compound; system; functional; remark; result
transition state for diffusion of H into the Al-terminated θ-CuAl2(001) surface; H areal density 1.4 × 10¹⁴ cm⁻², lowest-energy subsurface site no deeper than 2.15 Å ↔ lowest-energy site at 2.15–5 Å depth; rev-vdW-DF2; -; "vibrational frequency of H in the fixed host (lower of two modes across the path) 453 cm⁻¹; vibrational frequency of H in the fixed host (higher of two modes across the path) 1770 cm⁻¹"
an extra H atom in amorphous W2C; in one cell, at the most stable site, with nearby atoms W 1.88, W 1.93, W 2.00 Å away; DFT-r2SCAN; a learned potential made the glass; "vibrational frequency of H in the fixed host (lowest of three modes) 879 cm⁻¹; vibrational frequency of H in the fixed host (middle of three modes) 1178 cm⁻¹; vibrational frequency of H in the fixed host (highest of three modes) 1338 cm⁻¹"